At the PBE level, HfSe₂ (P4₂/nmc) shows a density of 7.795 g/cm³, a mean distance to the nearest neighbour of 2.671 Å, a lattice constant a of 4.608 Å, a lattice constant c of 6.751 Å and a mean distance from the Se site to its 2 nearest neighbours of 2.671 Å. Experimentally, HfSe2 (P-3m1) has a density of 7.46 g/cm³.
At the PBEsol level, TaAs (P-6m2) shows a density of 12.45 g/cm³, a mean distance to the nearest neighbour of 2.606 Å, a lattice constant a of 3.374 Å, a lattice constant c of 3.461 Å and a mean distance from the As site to its 6 nearest neighbours of 2.606 Å.
According to PBE+D3(BJ), SnTiS₃Se (P3m1) has a density of 4.454 g/cm³, a mean distance to the nearest neighbour of 2.515 Å, a lattice constant a of 3.556 Å, a lattice constant c of 11.63 Å and a mean distance from the Ti site to its 6 nearest neighbours of 2.508 Å.
According to r²SCAN, ordered Hg₀.₂Cd₀.₈Te (I-4) has a density of 6.057 g/cm³, a mean distance to the nearest neighbour of 2.839 Å, a lattice constant a of 10.38 Å, a lattice constant c of 6.561 Å and a mean distance from the Cd site to its 4 nearest neighbours of 2.839 Å.